First-principles data

Task: estimate the r2SCAN result for the Y-Sc-In compound Y₄ScIn₅ [P4/mmm, #123].
Answer: ħω_p (intraband, unscreened) 3.31 eV, unscreened plasma energy (minimum over polarisation directions) 2.63 eV, lowest plasmon energy ħω_pl 12.52 eV, negative of the ratio of the real to the imaginary part of the permittivity at 633 nm 0.13, solar absorptivity of the opaque material 40 % and daylight transmission at 10 nm thickness 20 %

Q: What does r2SCAN give for Sr3Au2In [P4/mmm]?
A: The ħω_p (intraband, unscreened) is 4.78 eV, the unscreened plasma energy (minimum over polarisation directions) is 3.80 eV, the lowest plasmon energy ħω_pl is 9.90 eV, the negative of the ratio of the real to the imaginary part of the permittivity at 633 nm is 0.97, the solar absorptivity of the opaque material is 35 % and the daylight transmission at 10 nm thickness is 54 %.